Simulation summary

Co3Ru3Mo2 (P-6m2, No. 187), neutral vacant Co site, 24-atom supercell, referenced to the pure elements / SevenNet-0 (machine-learned potential) / defect formation energy 1.98 eV
fcc VH2, neutral interstitial O atom, vanadium-rich, 24 atoms/cell / HSE06 hybrid DFT (remark: doubtful: it includes the strain energy of another functional's geometry) / defect formation energy -4.33 eV
Co12MoNb2Ta (I4mm, No. 107), neutral Ta-on-Co antisite (site 1 of 4), 32-atom supercell, referenced to the pure elements / r²SCAN+rVV10 / defect formation energy 1.12 eV
GaIn6N7 (R-3, No. 148), neutral vacant In site, 28-atom supercell, referenced to the pure elements / r2SCAN meta-GGA / defect formation energy 4.20 eV